Simulation summary

Task: estimate the LDA result for ScInN2 (I41/amd).
Answer: conduction-band effective mass 0.60 m_0